First-principles data

According to DFT-HSE06, In3P2Sb (space group Cmc2_1) has a calculated Eg (direct) of 0.606 eV.

According to DFT-r2SCAN, B substituting for Zn (site 1 of 6) in AgZn3GaS5 (space group P1) (1 in 12) has a net spin magnetisation per cell of 1 Bohr magnetons and a largest local spin magnetic moment μ_spin of 0.235 Bohr magnetons.

At the DFT-r2SCAN level, the (11-20) surface of RhNi2Te6 (space group P-31m) (6.7 Å film) shows an average nearest-neighbor distance ⟨dNN⟩ of 2.519 angstrom, a distance between the top and bottom atomic planes of the slab of 5.667 angstrom and a minimum atomic pair distance r_min of 2.503 angstrom.

At the r2SCAN-L level, terbium dodecaboride (TbB12) (space group Fm-3m) (remark: doubtful: differences from other cells or methods may come from unequal k-meshes, smearings or other settings) shows a degree of spin polarisation around EF of -76.59 %.

At the vdW-DF-cx level, a Si-on-Ga substitution in Ba2GaSn6 (space group Fm-3m) (1 in 4) shows a DOS within ~0.4 eV of EF of 0.528 states/eV per atom.

At the DFT-PBEsol level, the (111) surface of Ra2Sn (space group Fm-3m) (14.7 Å film) (remark: doubtful) shows a workfunction of 2.1 eV.

According to DFT (LDA), Mg3MoN4 (space group Pmn2_1) has a calculated largest spacing between adjacent energy levels near the Fermi level of 3.000 eV and a calculated energy gap between occupied and unoccupied states of 3.000 eV.

At the r2SCAN+SOC level, Sr2TaNb4CO8 (space group Imma) (close pair) (remark: doubtful: it includes the strain energy of another functional's geometry) shows a pair association energy (negative favors association) of 1.500 eV.

According to r2SCAN+rVV10, Y2CoZn(110) surface (space group Fm-3m) (7.2 Å film) has a DOS within ~0.2 eV of EF of 0.842 states/eV per atom.

At the DFT-r2SCAN level, CrSi2-type niobium digermanide(0001) surface (13.5 Å film) shows an E_surf of 1.9 J/m².

According to DFT-PBEsol, a P-on-Se substitution (next to 2 Sc and 4 Y) in YScSe2 (space group P4/mmm) (1 in 16) has a DOS within ~0.4 eV of EF of 0.571 states/eV per atom.

At the DFT (LDA) level, a neutral Ir interstitial in Sc6IrO12 (space group R-3) (38-atom cell) shows a calculated largest spacing between adjacent energy levels near the Fermi level of 1.433 eV and a calculated energy gap between occupied and unoccupied states of 0.000 eV.

According to DFT-HSE06, the (001) surface of LaO3 (space group Cmcm) (6.2 Å film) has a workfunction of 4.1 eV.

At the DFT-PBEsol level, a P-on-Se substitution (6-fold site) in Y4Se3O2 (space group C2/m) (1 in 9) shows a DOS within ~0.4 eV of EF of 0.278 states/eV per atom.

At the DFT-PBEsol level, a Li-on-Nb substitution in A15 Nb3Te (8.33% Li) shows a DOS within ~0.4 eV of EF of 0.593 states/eV per atom.

According to DFT-PBEsol, SrScAgTe3(100) surface (space group P2_1/m) (16.2 Å film) has an electron affinity χ of 4.6 eV.

At the r2SCAN+D3(BJ) level, neutral interstitial Mg in MgCd2S2Se (space group Cm) (36-atom cell, from the pure elements) (remark: doubtful: it includes the strain energy of another functional's geometry) shows a defect formation energy of 1.1 eV.

According to DFT-PBEsol, Ag5Se2S (space group Imm2) has a lowest optical phonon frequency at Γ (imaginary shown as negative) of 27.14 cm⁻¹.

When GeSe (orthorhombic, Pnma) is measured, the density is 5.52 g/cm³. At the rVV10 level, germanium selenide (GeSe) (space group R-3m) shows a length of lattice vector a of 3.859 angstrom, a length of lattice vector c of 23.54 angstrom, a theoretical density of 4.976 g cm⁻³, an average nearest-neighbor distance ⟨dNN⟩ of 2.609 angstrom and an avg. distance from Se to its 3 NNs of 2.609 angstrom.

According to WC, Ba6Au2Al (space group Fmmm) has a DOS within ~0.4 eV of EF of 0.826 states/eV per atom.

At the DFT-r2SCAN level, U2Ni2In(100) surface (space group P4/mbm) (7.4 Å film) (remark: doubtful: the cell isn't fully relaxed) shows a DOS within ~0.2 eV of EF of 1.120 states/eV per atom, a degree of spin polarisation around EF of 43.43 % and a largest local spin magnetic moment μ_spin of 2.568 Bohr magnetons.

According to rev-vdW-DF2, a Mo-on-Ti substitution in ZrTi2Te6 (space group P-31m) (1 in 6) has a substitution energy E_sub of 2.1 eV.

According to DFT (LDA), a (001) film of CaSn2Te3 (about 13 Å thick ({110} on the underlying cubic axes), with S for the outermost Te) has a calculated E_gap of 0.7 eV.

At the BEEF-vdW level, CdGeAsP (space group P1) (remark: doubtful: it includes the strain energy of another functional's geometry) shows a ΔE_mix vs. Cm CdGeP2 and Cm CdGeAs2 of 5.504 meV/atom.

At the DFT-r2SCAN level, a neutral H interstitial in CaYPd5Ge2 (space group P4/mmm) (36-atom cell) shows a DOS within ~0.4 eV of EF of 0.427 states/eV per atom.

According to DFT-PBEsol, substitutional Hf (site 1 of 2) in titanium (Ti) (space group C2/m) (1 in 36) has a substitution energy E_sub of 0.2 eV.

At the DFT-HSE06 level, a Ge-on-Sc substitution in cubic scandium nitride (1 in 27) (remark: doubtful: it includes the strain energy of another functional's geometry) shows a substitution energy E_sub of 5.9 eV.

At the EAM (force field) level, Ti2Pd3Ag (space group P4/mmm) shows a mean atomic volume of 16 Å3/atom.

At the PET-OMat-S (machine-learned potential) level, Na2TlAs(010) surface (space group P2_1/m) (11.3 Å film) shows an E_surf of 0.3 J/m².

According to rev-vdW-DF2, SrPd2Zn (space group C2/m) has a DOS within ~0.4 eV of EF of 0.343 states/eV per atom.

According to DFT-r2SCAN, the (100) surface of PdAg3 (space group Pmmn) (11.6 Å film) has a workfunction of 4.5 eV.

According to DFT-HSE06, Sr7CaSb2As2 (space group Immm) (close pair) (remark: doubtful: it includes the strain energy of another functional's geometry) has a pair association energy (negative favors association) of -0.021 eV.